Computed values

At the HSE06 hybrid DFT level, KPdHfF7 (Pnna, no. 52) shows a calculated Eg of 4.07 eV.
At the HSE06 hybrid DFT level, CePuBr6 (C2/m) shows a calculated Eg of 3.37 eV.
At the HSE06 hybrid DFT level, CuTeSe3 (P-1) shows a calculated Eg of 0.00 eV.
At the HSE06 hybrid DFT level, CaFeCmHfO6 (F-43m, no. 216) shows a calculated Eg of 3.72 eV.
At the r2SCAN meta-GGA level, Hf3Zn4Al2 (C2/m, no. 12) shows a calculated Eg of 0.00 eV.
According to HSE06 hybrid DFT, CsCuAuS2 (Cmme) has a calculated Eg of 0.00 eV.
At the HSE06 hybrid DFT level, CoNiP6 (C2/m, no. 12) shows a calculated Eg of 0.00 eV.
According to r²SCAN+rVV10, RbHg2I (Cmcm, no. 63) has a calculated Eg of 1.39 eV.
According to HSE06 hybrid DFT, C18H20Au2N8 (P-1, no. 2) has a calculated Eg of 3.82 eV.
At the r²SCAN+U level, Rb2CuNiO4 (Fdd2, no. 43) shows a calculated Eg of 1.30 eV.
According to r²SCAN+rVV10, Tl4TeSe2 (Cmcm) has a calculated Eg of 0.00 eV.
At the HSE06 hybrid DFT level, Y2BiAs (R-3m, no. 166) shows a calculated Eg of 0.00 eV.
According to r2SCAN meta-GGA, ScPt3Zn2 (P4/mmm, no. 123) has a calculated Eg of 0.00 eV.
According to HSE06 hybrid DFT, RbBr·H2O (Pmma, no. 51) has a calculated Eg of 5.58 eV.
According to r2SCAN meta-GGA, AuGaSn (Cmc21, no. 36) has a calculated Eg of 0.00 eV.
At the HSE06 hybrid DFT level, Cs4LaCe3S8 (R-3m, no. 166) shows a calculated Eg of 2.86 eV.